Calculated properties

RPBE gives an ordered alloy with tin at a site fraction x = 1/16 on the silicon sublattice of elemental silicon (space group No. 227) (neutral Si15Sn supercell, space group F-43m, (111)[11-2] shear, all other stress components relaxed) a true shear stress (at 21% shear strain) of 6.37 GPa, a true shear stress (at 24.5% shear strain) of 6.65 GPa, a true shear stress (at 28% shear strain) of 6.83 GPa, a true shear stress (at 31.5% shear strain) of 6.85 GPa and a true shear stress (at 35% shear strain) of 6.61 GPa.